Calculated properties

At the harmonic transition-state theory on RPBE//rev-vdW-DF2 level, the reaction cyclo[CH2CH2CH2CHCHCH]* → chd* + H* on Mo/Si-terminated tetragonal MoSi2(110) (chd: 1,3-cyclohexadiene) shows a log10 of the forward rate constant in s⁻¹ (200 °C) of 7.5, a log10 of the forward rate constant in s⁻¹ (300 °C) of 8.4, a log10 of the forward rate constant in s⁻¹ (400 °C) of 9.1 and a log10 of the backward rate constant in s⁻¹ (300 °C, per site at unit coverages) of 7.9.

According to HSE06 on r2SCAN geometries, a Ga atom (neighbours O at 1.83, 1.84, 1.86 and 1.91 Å; nearest metal In at 3.02 Å; 5.27 Å from the defect) at an O vacancy holding one H (charge 0; as H on metal; the missing O was bonded to 1 In and 2 Zn; nearest metals Zn at 1.5 Å, Zn at 2.2 Å, In at 2.3 Å, Ga at 3.0 Å and Zn at 3.4 Å) in low-density amorphous InGaZnO$_4$ (5.53 g/cm³) (remark: a learned potential made the glass; it may ionize in a larger cell; this form is never the stable one in HSE06) has a net s spin on the atom (in its PAW sphere) of 0.002 electrons, a net p spin on the atom (in its PAW sphere) of 0.003 electrons and a net d spin on the atom (in its PAW sphere) of 0.001 electrons.

At the ωB97M-V//ωB97X-D3(BJ) level, the complex of Nb(C$_2$H$_5$)(CH$_3$O)$_4$ with Zn(C$_2$H$_5$)(CH$_3$O) formed when Nb(CH$_3$O)$_5$ and Zn(C$_2$H$_5$)$_2$ exchange ligands in the gas phase (singlet) (remark: not checked against measurements) shows an enthalpy at 298 K relative to the separated reactants of -74.9 kJ/mol.

At the ωB97M-V//ωB97X-D3(BJ) level, the protolytic elimination of HF from SiF$_4$ + CH$_3$C(O)OH to form SiF$_3$OC(CH$_3$)(O) in the gas phase (remark: this method missed its lab check on activation energies; the saddle lies below the separated products; part of the path wasn't followed, so the barrier may be higher) shows an activation enthalpy at 298 K (from separated reactants, singlet path) of 33.0 kJ/mol.

At the HSE06 level, an Al vacancy near the interface of SiO$_2$ on polar Al$_{0.25}$Ga$_{0.75}$N surfaces (5.8 Å into the Al0.25Ga0.75N from interface 1, the metal face, (0001), of Al0.25Ga0.75N against SiO2, at a site bonded to 4 N) (remark: one site in one model; a metastable level; the defect moves or rebonds away from this site; not converged with the cell's size; a broken-symmetry spin state; this method missed its lab check) shows a transition level above valence band of Al0.25Ga0.75N (+2/+1) of 1.45 eV, a transition level below conduction band of Al0.25Ga0.75N (+2/+1) of 2.27 eV, a transition level above valence band of amorphous SiO2 (+2/+1) of 2.34 eV and a transition level below conduction band of amorphous SiO2 (+2/+1) of 5.13 eV.

According to r2SCAN, the Cu-doped Σ9 (114)[1-10] symmetric tilt grain boundary in fcc Ir (substituting for Ir, 3.19 solute atoms per nm²) (remark: a lower structure may exist) has a shortest Cu-Ir distance of 2.52 Å, a shortest Cu-Cu distance of 2.72 Å, a Bader charge of the Cu solute of 0.32 e and an expansion normal to the boundary, relative to the clean one of -0.09 Å.

At the rev-vdW-DF2 level, the reaction Ru(C6H6)(chd)* → Ru(cyclo[CH2CHCHCHCHCH])(C6H6)* + H* on Al-terminated RuAl(100) precovered with 22.3 Ru per nm² (1.61 nm² cell, chd: 1,3-cyclohexadiene) (remark: this method missed its lab check on clean surfaces' barriers; the barrier may be far too high, as the path may not begin at the reactant's lowest pose; the saddle has no imaginary mode on a rigid slab; the program warned about an electronic state; the search may have missed a lower arrangement of the layer; DFT didn't follow the whole path) shows an energy of the transition state relative to the gas-phase reactant of -5.42 eV.

At the rev-vdW-DF2//r2SCAN+rVV10 level, the etch step (*Si)2(*SiH)SiCl + Cl(g) → (*Si)(*SiH)SiCl2 + *Si• (Cl• breaking the Si-Si back bond) on mono-H-terminated Si(100)-(2×1) (one H bonded to each dimer atom) (1.18 nm² cell) (remark: not checked against measurements; without the halogen atom's spin-orbit coupling) shows a reaction energy (from the separated reactants to the product) of -1.65 eV.

At the HSE06 on r2SCAN geometries level, an O atom (bonded to 1 In and 2 Ga; 2.58 Å from the defect) at an O vacancy (charge +2; the missing O was bonded to 3 Ga; nearest metals Ga at 2.2 Å, Ga at 2.2 Å, Ga at 2.8 Å, Ga at 2.9 Å and Ga at 3.5 Å) in amorphous In-Ga-O with In:Ga = 1:1 (remark: such values missed their lab check; a learned potential made the glass) shows a quadrupole coupling C_Q of ¹⁷O of 5.73 MHz.

At the r2SCAN+rVV10 level, a C atom (bonded to 2 C and Co, and to Ge of the surface) of intact adsorbed dicobalt hexacarbonyl tert-butylacetylene on bare Ge(100), with buckled dimers (p(2×2)) (coverage 0.78 per nm²) (remark: partly dissociated, with a bond stretched by over 18%) shows a shortest bond length C-C of 1.40 Å, a longest bond length C-C of 1.53 Å, a bond length C-Co of 2.24 Å, a bond length C-Ge (to the surface) of 2.06 Å and a height above the adsorbate-free surface's top heavy atom of 1.6 Å.

According to r2SCAN, the 54 In atoms in amorphous In-Ga-O with In:Ga = 3:1 (defect-free, quenched sample 8) (remark: such values missed their lab check, which had only other elements; a learned potential made the glass) has a mean size of the quadrupole coupling C_Q of ¹¹⁵In (over all) of 191 MHz, a mean size of the quadrupole coupling C_Q of ¹¹⁵In (over the 18 bonded to 5 O) of 207 MHz and a mean size of the quadrupole coupling C_Q of ¹¹⁵In (over the 33 bonded to 6 O) of 183 MHz.

At the HSE06 level, silicon in an interstitial position (Si$_{\mathrm{i}}$) in ferroelectric orthorhombic zirconia shows a distance from the Si atom to its nearest neighbour, Zr (charge -4) of 2.44 Å.

According to HSE06, I on S's site in Ge4SeS3 (space group P-1) (an ordered alloy, on the 2i site with 3 Ge neighbours at a mean 2.43 Å) (remark: a less sure level; may be too deep; this method missed its lab check) has a transition level above valence band (+1/0) of 1.44 eV and a transition level below conduction band (+1/0) of 0.20 eV.

At the PBEsol level, Ar diffusion along the Σ5 (310)[001] symmetric tilt grain boundary in fcc Rh (remark: the same calculation in r2SCAN missed its lab check; may depend on the cell's width) shows an activation energy in the easiest direction minus the bulk's of -0.90 eV and an activation energy in the easiest direction minus the bulk's, plus the segregation energy of -2.90 eV.

According to r2SCAN-D4//ωB97X-D3(BJ), the gas-phase ion-pair formation e⁻ + Ge(Me-amd)2 → Ge(Me-amd)⁺ + Me-amd⁻ + e⁻ (Me-amd: N,N'-dimethylacetamidinato) (remark: not checked against measurements) has a thermochemical threshold energy at 0 K of 7.15 eV.

According to optB88-vdW//rev-vdW-DF2, IrCl(CO)$_3$ adsorbed on Si-terminated IrSi(011) (axes b < a < c) precovered with 7.6 Cl per nm² (1.57 nm² cell) (remark: the same calculation in rev-vdW-DF2 missed its lab check on clean surfaces; a bond is so stretched that an adsorbate may be little more than its pieces; the layer rearranges into a higher form than its reference, and a lower one may exist; an adsorbed state may be short-lived; it may split as it lands) has an adsorption energy (negative if bound) of -0.61 eV and a change in adsorption energy from the clean surface (positive if weaker) of 2.27 eV.